crystal; space group; method; remark; mixing enthalpy with respect to I41/amd Cd2SSe and I41/amd Cd2STe [meV per atom]
Cd4S2TeSe; No. 119; LAK; doubtful: the cell and its end members may not have kept one structure; 15.97